First-principles data

α-cristobalite SiO2(101) with 4.9 single silanols per nm², reaction Y-O-H* + TiCl4 → Y-O-TiCl3* + HCl (next cycle's ligand exchange; following O-H* + YCp3 → O-Y(C5H5)2* + CpH and then O-Y(C5H5)2* + H2O → O-Y(C5H5)(OH)* + CpH and then O-Y(C5H5)(OH)* + H2O → O-Y(OH)2* + CpH; the grafted Y is bonded to three O and one OH of the surface), 1.63 nm² cell / transition-state theory on r²SCAN+rVV10 (remark: this method missed its lab check on barriers; a surface group had already gained or lost an atom, unlike in the equation; the products lie above the transition state; the starting fragment isn't quite the equation's) / log10 of the rate constant of crossing the barrier in s⁻¹ (from the adsorbed state, 100 °C): 3.0 / log10 of the rate constant of crossing the barrier in s⁻¹ (from the adsorbed state, 200 °C): 5.1 / log10 of the rate constant of crossing the barrier in s⁻¹ (from the adsorbed state, 300 °C): 6.4 / log10 of the rate constant of crossing the barrier in s⁻¹ (from the adsorbed state, 400 °C): 7.4
β-Si3N4(0001) with a mixed termination of 6.0 NH2 nm⁻² and 6.0 NH nm⁻², etch step (*N)2(*NH)Si(SH) + HF(g) + H2O(g) → (*N)2(*NH)SiF + H2O(g) + H2S(g) (HF replacing SH, with H2O as the proton's relay), 1.50 nm² cell / transition-state theory on r²SCAN+rVV10 (remark: this method missed its lab check on barriers; a barrierless path may exist; a higher saddle may lie on the way) / log10 of the rate constant of crossing the barrier in s⁻¹ (from the adsorbed state, 25 °C): -20.7 / log10 of the rate constant of crossing the barrier in s⁻¹ (from the adsorbed state, 250 °C): -6.1 / log10 of the rate constant of crossing the barrier in s⁻¹ (from the adsorbed state, 600 °C): 1.6
OH/H-terminated Si0.5Ge0.5(100), OH on the dimer Si and H on the dimer Ge, alternating sides along the row, reaction O-H* + TiCl4 → O-TiCl3* + HCl (first ligand exchange), 1.22 nm² cell / transition-state theory on HSE06-D3(BJ)//r²SCAN+rVV10 (remark: r2SCAN+rVV10 missed its lab check on barriers; one random arrangement of the alloy) / log10 of the rate constant of crossing the barrier in s⁻¹ (from the adsorbed state, 100 °C): 6.8 / log10 of the rate constant of crossing the barrier in s⁻¹ (from the adsorbed state, 200 °C): 8.1 / log10 of the rate constant of crossing the barrier in s⁻¹ (from the adsorbed state, 300 °C): 9.0 / log10 of the rate constant of crossing the barrier in s⁻¹ (from the adsorbed state, 400 °C): 9.6
germanium (100)-(2×1) surface, dimer dangling bonds each saturated by one H, reaction Ge-H* + AlCl3 → Ge-AlCl2* + HCl (ligand exchange on a hydrogen-ended surface), 1.28 nm² cell / transition-state theory on ωB97M-V//r²SCAN+rVV10 (remark: not checked against measurements; a higher saddle may lie on the way; other bonds change too) / log10 of the rate constant of crossing the barrier in s⁻¹ (from the adsorbed state, 400 °C): 1.1